At the r²SCAN+rVV10 level, C22H16N2O in P1 shows an elastic constant (C45) of 2.1 GPa, an elastic constant (C46) of 2.1 GPa and an elastic constant (C56) of -1.2 GPa.
At the r2SCAN level, In₂Ag₂Ca in C2/m shows an elastic constant (C44) of 22.0 GPa, an elastic constant (C55) of 13.4 GPa, an elastic constant (C66) of 10.8 GPa, an elastic constant (C15) of -6.1 GPa, an elastic constant (C25) of 3.0 GPa and an elastic constant (C35) of -21.8 GPa.
According to r²SCAN+rVV10, C₇H₄O₂ClF in P-1 has an elastic constant (C44) of 15.4 GPa, an elastic constant (C55) of 6.8 GPa, an elastic constant (C66) of 5.3 GPa, an elastic constant (C14) of -0.5 GPa, an elastic constant (C15) of 0.2 GPa and an elastic constant (C16) of -0.9 GPa.
According to r2SCAN, CsCl-type RhMg in Pm-3m has an elastic constant (C11) of 196 GPa, an elastic constant (C12) of 94.8 GPa and an elastic constant (C44) of 79.1 GPa.